Compound; Symmetry; System; Method; Remark; Result
LaLuNb2O8; Cm; -; DFT-PBEsol; -; "highest zone-centre vibration of the computed cell 848.9 cm⁻¹; energy of mixing from LaNbO4 and LuNbO4 in the Cmc21 structure 9.898 meV/atom"
Y4LaAl5; P4/mmm; on the lattice of Y4ScAl5; DFT-PBEsol; -; theoretical band gap 0.0 eV
TiIrZnAl; F-43m; -; rVV10; doubtful: the gap is so narrow that the bands may be inverted; electron effective mass 1.24 electron masses
InGaAlBAs4; I-4; -; SOGGA; -; electron effective mass 0.11 electron masses